DFT results

We ran PBEsol on rescaled r2SCAN geometries on the interstitial-substitutional B-S pair (S on the Cu site) in Cu (space group Fm-3m) (supercell: 108 sites, separation: 1.83 Å, shared host neighbors: none, Cu neighbors of B: 4) (remark: not checked against measurements; the lone B has another site of nearly the same energy) and found that its binding energy E<sub>b</sub> (positive values indicate an attractive interaction) is 0.523 eV.